Task: estimate the r²SCAN result for CaMn2P2 in P-3m1, #164.
Answer: magnetic moment 1.22 μB per atom

Task: estimate the PBEsol result for Ti6SnTe2 in P-62m.
Answer: magnetic moment 0.09 μB per atom

Task: estimate the r²SCAN result for Br6MgV2 in C2/m, #12 (at the lattice parameters of MgV2Cl6).
Answer: magnetic moment 0.67 μB per atom

Task: estimate the PBEsol result for MgPt2Ni in Cmmm (+4.5% shear strain between [010] and [100]).
Answer: magnetic moment 0.00 μB per atom